Computed values

When Ca4PdIn3 (P4/mmm) is calculated with r²SCAN, the average volume per atom is 26 A^3/atom. We ran r2SCAN+U on MnV2O10P2 (P21/c) and found that its mean Bader atomic volume of manganese is 9.8 Å³, its mean Bader atomic volume of vanadium is 7.2 Å³, its mean Bader atomic volume of phosphorus is 2.8 Å³ and its mean Bader atomic volume of oxygen is 14.5 Å³. When the Sm-Cu-Al compound SmCuAl (P-62m) is calculated with r²SCAN, the reflectivity for light of wavelength 450 nm is 52 %, the reflectivity for light of wavelength 550 nm is 54 %, the reflectivity for light of wavelength 633 nm is 54 % and the reflectivity for light of wavelength 650 nm is 53 %. We ran r²SCAN on the Ti-Ta compound Ti3Ta (Pmm2) and found that its Fermi-level density of states g(E_F) in the presence of SOC is 1.15 per eV per atom and its cohesive energy including spin-orbit coupling is 5.29 eV atom⁻¹. We ran HSE06 on cobalt technetium oxide (CoTc2O8) (P-3m1) and found that its calculated VBM–CBM gap is 3.2 eV. We ran r2SCAN+rVV10 on barium gold gallium telluride (Ba2AuGaTe5) (Cmc21) and found that its partial DOS of Ba 5d states at E_F per eV and Ba atom is 0.058, its partial DOS of Au 5d states at E_F per eV and Au atom is 0.13, its partial DOS of Ga 4s states at E_F per eV and Ga atom is 0.038, its partial DOS of Ga 4p states at E_F per eV and Ga atom is 0.023, its partial DOS of Te 5s states at E_F per eV and Te atom is 0.008 and its partial DOS of Te 5p states at E_F per eV and Te atom is 0.16. When YInVCl6 (P-31c) is calculated with r2SCAN+U+rVV10, the shortest V–Cl bond length is 2.50 Å, the shortest Y–Cl bond length is 2.64 Å and the shortest In–Cl bond length is 3.12 Å. We ran r2SCAN+U on potassium lithium cerium bromide (KLiCeBr5) (C2/c) and found that its energy above the ground-state hull is 43 meV per atom and its density is 3.36 g cm⁻³. We ran r²SCAN on NbMo2 (Fmmm) and found that its real part of the dielectric function at 633 nm is -3.5 and its imaginary part of the dielectric function at 633 nm is 28. We ran r2SCAN+U on sodium thallium uranium chloride (NaTl2UCl6) (C2/m) and found that its conduction-band density-of-states effective mass is 0.49 m0, its effective density of states for electrons at T = 300 K is 8.7e+18 per cm³, its spacing of the two lowest conduction bands in the spin channel of the CBM is 0.87 eV, its separation between the spin-up and spin-down conduction band minima is 0.03 eV, its hole DOS mass m_dh is 20 m0 and its 300 K effective density of valence-band states N_V is 2.3e+21 per cm³. When beta-copper divanadate is calculated with r²SCAN, the energy offset ΔE to the next same-spin valence band is 0.00 eV. We ran r2SCAN+rVV10 on MnRb2SiTe4 (I-42m) and found that its shortest Si–Te bond length is 2.54 Å, its shortest Mn–Te bond length is 2.77 Å and its distance between nearest rubidium atoms is 3.53 Å. We ran r2SCAN+U on uranous-uranic oxide (Cmcm) and found that its stiffness coefficient c44 is 29.0 GPa, its stiffness coefficient c55 is 22.4 GPa and its stiffness coefficient c66 is 38.4 GPa. We ran r²SCAN on barium fluoride (Ba2F5) (Ibam) and found that its partial DOS of Ba 5d states at E_F per eV and Ba atom is 0.003 and its partial DOS of F 2p states at E_F per eV and F atom is 0.18. We ran r2SCAN+rVV10 on Rb2SiTe2S (P-1) and found that its average net Bader charge per Rb atom is 0.80 e, its average net Bader charge per Si atom is 1.71 e, its average net Bader charge per Te atom is -0.95 e and its average net Bader charge per S atom is -1.42 e. When silver copper palladium fluoride (AgCuPd2F8) (C2/m) is calculated with r2SCAN+U, the shortest Cu–F bond length is 1.90 Å, the shortest Pd–F bond length is 1.96 Å and the shortest Ag–F bond length is 2.21 Å.